First-principles data

fluorite calcium fluoride, arsenic replacing calcium
functional: HSE06 hybrid DFT
remark: this charge state isn't settled
distance from the As atom to its nearest neighbour, F (charge -1): 2.11 Å
displacement of the As atom from the lattice site (charge -1): 1.10 Å
distance from the As atom to its nearest neighbour, F (charge -2): 2.13 Å
displacement of the As atom from the lattice site (charge -2): 1.01 Å
distance from the As atom to its nearest neighbour, F (charge -3): 2.21 Å
displacement of the As atom from the lattice site (charge -3): 1.19 Å

rutile magnesium fluoride, arsenic replacing fluorine
functional: r2SCAN meta-GGA
remark: this charge state isn't settled
distance from the As atom to its nearest neighbour, F (charge +1): 1.96 Å
displacement of the As atom from the lattice site (charge +1): 0.80 Å
distance from the As atom to its nearest neighbour, Mg (charge -1): 2.37 Å
displacement of the As atom from the lattice site (charge -1): 0.98 Å
distance from the As atom to its nearest neighbour, Mg (charge -2): 2.35 Å
displacement of the As atom from the lattice site (charge -2): 1.15 Å